r2SCAN+rVV10 gives the band of the bend of OH bonded to Si (the 2nd highest in wavenumber of 3 such; one mode per cell) at the reacting site before the step O-H* + SiMe3(OMe) → O-SiMe2(OMe)* + CH4 on amorphous SiO2 surface carrying 4.1 × 10¹⁴ OH/cm² (1.5 nm² per periodic cell) (remark: such values missed their lab check in r2SCAN+rVV10; one small patch, and a learned potential made the glass) a band position (harmonic approximation) of 919 cm^-1.